{"formula": "Ti₂CuSb₃", "sg": "P4̄m2, #115", "xc": "DFT-r2SCAN", "d ln M/d ln V": 1.22, "bulk modulus [GPa]": 100}
{"formula": "AgRh(PO₄)₂", "sg": "P1̄, #2", "xc": "DFT-r2SCAN", "d ln M/d ln V": 0.39, "bulk modulus [GPa]": 62.2}
{"formula": "BaAg₂CuV₂O₈", "sg": "P1̄, #2", "xc": "DFT-r2SCAN", "d ln M/d ln V": 0.14, "bulk modulus [GPa]": 69.0}
{"formula": "Ta₂Co₂Au", "sg": "P4/mbm, #127", "xc": "DFT-r2SCAN", "d ln M/d ln V": 3.90, "bulk modulus [GPa]": 212}